Calculated properties

| Formula | Space group | Theory | Result |
|---|---|---|---|
| Zr6CrSb2 | P-62m | DFT (r2SCAN) | total magnetic moment per atom 0.00 μB per atom |
| monoclinic KBeInCl4 | P21/m | r2SCAN+rVV10 shifted to the HSE06 gap | photon energy at which the direct absorption coefficient reaches 1 μm⁻¹ 4.90 eV; computed onset–gap separation (E_onset − E_gap) 0.10 eV; photon energy at which the direct absorption coefficient reaches 10 μm⁻¹ 4.97 eV; linear absorption coefficient (direct transitions, 589 nm) 0.00 per μm; photovoltaic efficiency limit of a 0.5 μm film from direct optical transitions 0.0 % |